First-principles data

With r2SCAN+rVV10, we obtain for CO adsorbed on bare tetragonal SrTiO3(001), SrO-ended (coverage 0.83 per nm², intact) (remark: the real surface's reconstruction is left out; a bond of the surface opens) a minimum C-Sr distance between adsorbate C and surface Sr of 2.93 Å, a minimum O-Sr distance between adsorbate O and surface Sr of 2.55 Å, a minimum C-Ti distance between adsorbate C and surface Ti of 2.52 Å, a minimum C-O distance between adsorbate C and surface O of 1.29 Å and a maximum adsorption-induced C–O bond length change of 0.160 Å.